1. C15b Ni5Hf, -1.5% [110] uniaxial strain: SevenNet-0 (machine-learned potential) cell volume per atom 12.3 Å³ per atom
2. ZnMgO2 (P3m1, No. 156): DFT-PBE (remark: without LO-TO splitting) top zone-centre optical mode 516 1/cm